Simulation summary

compound, space group, method, result
C8H8N6NiS2, "P21/c, No. 14", r²SCAN+rVV10, site moments (Ni) 1.57 μB
Zn2Rh4Sr3, "C2/m, No. 12", r2SCAN, nearest neighbours (Rh–Rh) 2.54 Å; nearest neighbours (Rh–Zn) 2.57 Å; nearest neighbours (Sr–Rh) 2.90 Å
Sb3Br2F16, "C2/c, No. 15", r²SCAN+rVV10, other spins edge below the valence band top 0.22 eV; other spins edge above the conduction band bottom 2.48 eV
Zn3Au2Pd2, "C2/m, No. 12", r2SCAN, elastic constant (C44) 75.8 GPa; elastic constant (C55) 26.4 GPa; elastic constant (C66) 55.0 GPa; elastic constant (C15) -13.1 GPa; elastic constant (C25) -17.7 GPa; elastic constant (C35) 4.8 GPa
V4Fe3Ru, P4/mmm, r2SCAN, magnetic moment 0.4 μB per atom
Sr4Cu3Ga, Pmm2, r2SCAN, mean Bader charge (Sr) 1.22 e; mean Bader charge (Cu) -1.21 e; mean Bader charge (Ga) -1.27 e
Pt5HfP, "P4/mmm, No. 123", r2SCAN, states at Fermi level with spin-orbit coupling 0.40 per eV per atom; cohesive energy with spin-orbit coupling 5.84 eV/atom
Pr2LaTl3Te6, "C2/m, No. 12", r²SCAN+rVV10 shifted to the HSE06 gap, refractive index at long wavelengths 2.95; electronic permittivity 8.68; refractive index at 589 nm 3.43; birefringence at long wavelengths 0.004; birefringence at 589 nm 0.012; onset of direct absorption at 1 per μm 2.28 eV
Co2Pt, C2/m, r2SCAN, "electrons per atom (filled shells, Co 3d) 7.7; band centre from the Fermi level (filled shells, Co 3d) -2.86 eV; electrons per atom (filled shells, Pt 5d) 9.0; band centre from the Fermi level (filled shells, Pt 5d) -3.99 eV"
ordered Rb0.5K0.5AuF4, "I-4, No. 82", r2SCAN, nearest neighbours (Au–F) 1.93 Å; nearest neighbours (K–F) 2.68 Å; nearest neighbours (Rb–F) 2.89 Å
AgZrSc, "Cmcm, No. 63", r2SCAN, formation energy -0.1 eV per atom
Zn5AgPd4, "P4/mmm, No. 123", r2SCAN, formation energy -0.5 eV per atom
BI3, "P63/m, No. 176", r²SCAN+rVV10, electron mass (in the ab plane) 1.7 m_e; electron mass (along c) 3.7 m_e
Pt9RhHf2, "P4/mmm, No. 123", r2SCAN, mean Bader charge (Hf) 2.00 e; mean Bader charge (Rh) 0.27 e; mean Bader charge (Pt) -0.47 e
Nb2TiO7, "P1, No. 1", r2SCAN, bulk over shear modulus 2.50; longitudinal sound speed 7.72 km/s; transverse sound speed 3.94 km/s; mean sound speed 4.42 km/s; Debye temperature 554 K; minimum lattice thermal conductivity 1.5 W/(m K)
SnNiMg, "Pnma, No. 62", r2SCAN, resistivity times mean free path along worst axis 18.3 ×10⁻¹⁶ Ω m²